Computed values

When MoW5V6 [Immm] is calculated with r2SCAN meta-GGA, the DOS at the Fermi level (SOC included) is 0.81 per eV per atom.

We ran r2SCAN meta-GGA on GaOsThY [Amm2] and found that its DOS at the Fermi level (SOC included) is 0.71 per eV per atom.